Computed values

formula, symmetry, system, method, remark, result
MnHfBr6, R-3, -, LDA, -, maximum spin magnetic moment on a single atom 4.324 Bohr magnetons
MgTa2O6 (magnesium tantalate), C2/m, -, r2SCAN, -, formation energy per atom -3.05 eV/atom
CsScC2S6, R-3, -, PET-OMat-S (machine-learned potential), -, elastic stiffness c44 4.51 GPa; Hill-averaged Poisson ratio 0.333; isotropic aggregate V_P 3.623 km s⁻¹; polycrystalline transverse sound velocity 1.814 km s⁻¹; elastic Debye temperature θ_D 201.7 K
InNbO4 (indium niobate), Pnc2, "(001) biaxial strain, ε = -2.4%", PBEsol, -, calculated VBM–CBM gap 3.43 eV
YZnSbS, R-3m, -, PET-OMAD-S+D3(BJ) (machine-learned potential), -, lowest q = 0 optical phonon frequency ν_opt (minus sign if imaginary) 26.46 cm^-1
Ti3Mo3N4, P4mm, -, PET-OMat-S (machine-learned potential), -, formation energy per atom -1.03 eV/atom
AlB2PAs2, Imm2, under 5 GPa, PET-MAD-S 1.6 (machine-learned potential), -, "directionally averaged lattice thermal conductivity κ_L at 300 K 115.7 W m-1 K-1; isotopically pure lattice thermal conductivity κ_pure at 300 K, averaged over x, y and z 116.7 W m-1 K-1"
NiCu2Sn4, C2/m, -1% uniaxial strain along [001], r²SCAN+rVV10, -, calculated VBM–CBM gap 0.00 eV
Cr2Ta2C3, C2/m, "(010) biaxial strain, ε = +3%", r2SCAN, -, atomic volume 11.3 Å3/atom
In3Al3N2As4, P3m1, -, HSE06, -, calculated VBM–CBM gap 0.00 eV
MgMoO4 (magnesium molybdate), Cmcm, -, r2SCAN, -, bulk modulus B_0 66 GPa
TlMnF6, R-3, -, r2SCAN, -, formation energy per atom -2.38 eV/atom
MgZnPbSnTe4, P2/m, -, PBEsol, without LO-TO splitting, top zone-centre optical mode 196 cm^-1
Ca2LaTaO6, R-3, -, PBEsol, -, atomic volume 14.2 Å3/atom
Ge2Nb4GaSiSb4, I-42m, -, r2SCAN, -, ρ 8.073 g cm⁻³; average distance from each atom to its closest neighbor 2.731 Å; a-axis lattice constant 5.229 Å; lattice constant c 16.57 Å; Si–neighbour distance averaged over the 8 closest atoms 2.667 Å; Ga–neighbour distance averaged over the 8 closest atoms 2.694 Å
Ba2RhPd, R3m, uniaxially strained by +2.25% along [1-100], r2SCAN, -, mean lateral strain ε_lat -0.709 %
Mg2NiCu, Fm-3m, -, HSE06, -, lowest q = 0 optical phonon frequency ν_opt (minus sign if imaginary) 108.6 cm^-1
CsK3Au2BiSb, Pm, -, r2SCAN, doubtful, directionally averaged hole effective mass (harmonic mean) 2.170 m_0
SnGeS4, Pc, -, PET-MAD-S 1.6 (machine-learned potential), -, atomic volume 26.0 Å3/atom
Sn2PbSiO8, C2/m, -, LDA (VWN), -, calculated E_g (direct) 0.346 eV
BeCdSe2, Pmn2_1, -, GW (G₀W₀@PBE), -, calculated VBM–CBM gap 2.45 eV
WRuAl2, Ama2, using the WRuIr2 cell parameters, PBEsol+DMFT, -, largest paramagnetic-state d-shell local moment at long times 0.047 Bohr magnetons; maximum equal-time d-shell moment 1.503 Bohr magnetons; QP mass enhancement 1.060
ScSnTe3, P-31m, -, r²SCAN+D3(BJ), -, calculated E_g (direct) 0.821 eV
NdTeSe2O, P4/nmm, -, PBEsol, -, atomic volume 22.0 Å3/atom
Na2RbRhCl6, R3, -, PBEsol, -, lowest q = 0 optical phonon frequency ν_opt (minus sign if imaginary) 56.99 cm^-1
Ba2SrIn, P4mm, -, HSEsol+SOC, -, average DOS within approximately ±0.2 eV of the Fermi level 0.978 states/eV per atom; mean magnitude of the group velocity on the Fermi surface 2.805 10⁵ m/s
ZrAuCu, I4mm, -, r2SCAN, -, lowest q = 0 optical phonon frequency ν_opt (minus sign if imaginary) 117.3 cm^-1
Ba2TlTaO6, Fm-3m, "+1.6% uniaxial strain along [001], other dimensions held", HSE06, without LO-TO splitting, top zone-centre optical mode 807 cm^-1
Cu2MnZrO4, Amm2, -, PBEsol, -, ρ 5.601 g cm⁻³; average distance from each atom to its closest neighbor 2.005 Å; a-axis lattice constant 6.825 Å; b-axis lattice constant 6.819 Å; lattice constant c 8.594 Å; average distance from the O site to its 4 nearest neighbors 2.016 Å
1T-platinum(IV) sulfide, -, "(10-10) biaxial strain, ε = +3%", optB88-vdW, -, lowest q = 0 optical phonon frequency ν_opt (minus sign if imaginary) 273.4 cm^-1
SrNi3, R-3m, -, SevenNet-0 (machine-learned potential), -, atomic volume 18.2 Å3/atom
K2CaSn2S4, C2/m, +1.2% biaxial strain in the (100) plane, r2SCAN, -, lowest q = 0 optical phonon frequency ν_opt (minus sign if imaginary) 42.90 cm^-1